Calculated properties

Crystal	System	Theory	Enthalpy of mixing from the two-dimensional end members TaRhTe4 and TaRhS4 of the same structure type [meV per atom]
Ta2Rh2TeS7	sheet	DFT-PBE	-36.46